First-principles data

Ca3SeTe2 (P-3m1) / DFT (LDA) / hole effective mass (harmonic mean over directions): 0.338 m_e / G_VRH: 31.84 GPa / modulus of elasticity (Hill average): 78.27 GPa / elastic stiffness coefficient c11: 87.75 GPa / elastic stiffness coefficient c12: 24.57 GPa
AuPbTeF (P4/nmm, #129) / DFT (r2SCAN) / incompressibility: 62 GPa
WVS2Se2 (P-6m2) / r2SCAN+D3(BJ) / density of states N(E) averaged over approximately E_F ± 0.2 eV: 0.282 states/eV per atom / spin polarization around the Fermi energy: -43.08 % / G_VRH: 35.67 GPa / modulus of elasticity (Hill average): 86.33 GPa / elastic stiffness coefficient c11: 185.1 GPa / elastic stiffness coefficient c12: 34.22 GPa
Li2SrSe2 (P-3m1) / DFT-PBEsol / theoretical direct gap E_g,dir: 3.096 eV
Cd3SbBr3 (Pm), on the lattice of Cd3SbI3 / B3LYP / theoretical E_g: 1.5 eV
Mg3Hg2Te5 (I-4m2) / DFT-PBEsol (remark: without LO-TO splitting) / highest optical phonon frequency at Γ: 274 cm^-1
PtO (P63mc, #186) / MACE-MPA-0 (machine-learned potential) / enthalpy of formation: 0.1 eV atom⁻¹ [measured: PtO (P42/mmc): formation enthalpy -71.6 kJ/mol (298 K)]
Al3B3N3SbP2 (P31m, #157) / PET-OMat-S (machine-learned potential) / cell volume per atom: 13 Å³ per atom
Pb7Sn2 (P-31m, #162) / DFT (LDA) (remark: doubtful) / density of states N(E) averaged over approximately E_F ± 0.2 eV: 0.432 states/eV per atom
Ba2Ir4In3Ga (P-4m2, #115) / DFT (r2SCAN) / enthalpy of formation: -0.3 eV atom⁻¹
KHF2 (P63/mmc) / DFT-PBEsol / elastic stiffness coefficient c44: 2.89 GPa / speed of sound (longitudinal, polycrystalline): 3.986 km/s
IF5 (Cmc21, #36) / GLLB-SC (remark: doubtful) / CBM effective mass: 1.63 m_e
FeInO4 (I41md, #109) / OFR2 / theoretical direct gap E_g,dir: 0.459 eV
Rh2Ga2Sn (P-3m1, #164) / DFT-PBEsol / cell volume per atom: 17 Å³ per atom
MnRh5Co2 (I4/mmm, #139) / MACE-MPA-0 (machine-learned potential) / incompressibility: 213 GPa
Hf3Co4Ge4 (Immm, #71) / PET-OMat-S (machine-learned potential) / cell volume per atom: 15 Å³ per atom
MnPtCu2 (I4/mmm, #139), parallel spin alignment / DFT (r2SCAN) / density of states N(E) averaged over approximately E_F ± 0.4 eV: 0.345 states/eV per atom / spin polarization around the Fermi energy: -16.03 % / largest on-site spin moment: 4.000 Bohr magnetons
Ba2AgAl2O6 (C2/m, #12) / DFT (r2SCAN) / cell volume per atom: 17 Å³ per atom
C3H9In (P42/n, #86), under 4.5 GPa pressure / rVV10 / theoretical E_g: 3.7 eV
C14Cl8S2 (P21/c, #14) / DFT (LDA) / CBM effective mass: 1.35 m_e
TiIrCuAl5 (P3m1, #156), +3% equibiaxial strain in (0001), other strain components zero / PET-OMAD-S (machine-learned potential) / strain-induced change in total energy: 23.62 meV/atom / direction-averaged in-plane stress σ_ip (positive for tension): 7.748 GPa
Sr4Al5Sn (Amm2, #38) / rMS-RPBEl (remark: doubtful: it includes the strain energy of another functional's geometry) / enthalpy of formation: -0.3 eV atom⁻¹
YFe2S6 (P-31m, #162) / DFT (LDA) / density of states N(E) averaged over approximately E_F ± 0.2 eV: 0.568 states/eV per atom / largest on-site spin moment: 0.000 Bohr magnetons
HfCu4Zn (F-43m) / MS-PBEl (remark: doubtful: it includes the strain energy of another functional's geometry) / enthalpy of formation: -0.2 eV atom⁻¹